Computed values

Crystal  Symmetry  Case  Theory  Total magnetic moment per atom [μB per atom]
VSSe  P-6m2  +2% biaxial strain parallel to (0001)  LDA (VWN)  0.15
Co3Pt3Al2  Fmmm  FM state  PBE  0.59
CrCoSi6P6  P2_1  -  PBE  0.21
PbTi2NbO6  P4/mmm  -  PBEsol  0.00